compound; space group; theory; result
SrAg2Ga2; P4/nmm; r²SCAN; "Sr-4d N(EF) per eV per Sr atom 0.55; Ag-4d N(EF) per eV per Ag atom 0.075; Ga-4s N(EF) per eV per Ga atom 0.052; Ga-4p N(EF) per eV per Ga atom 0.66"
Fe5Ni2Pt; I4/mmm, tetragonal; r²SCAN; "C_abs/V of a small sphere in water (400–700 nm) 14 μm²/μm³; C_abs/V of a small sphere in water (700–1350 nm) 5.0 μm²/μm³"